Calculated properties

formula	case	theory	remark	harmonic frequency [cm⁻¹]
α-cristobalite SiO2(101) surface with 4.9 single silanol groups per nm²	band of the antisymmetric N-C stretch of CH3 bonded to N (mixed with the rock of CH3 bonded to N; the lower in wavenumber of 2 such; one mode per cell) at the reacting site before the step O-Hf(C5H5)(NMe2)2* → O-HfH(C5H5)(NMe2)* + MeN=CH2 (earlier: HfCp(NMe2)3 binds at O-H and loses NMe2 as HNMe2), cell area 1.6 nm²	PBEsol	such values missed their lab check in r2SCAN+rVV10	1130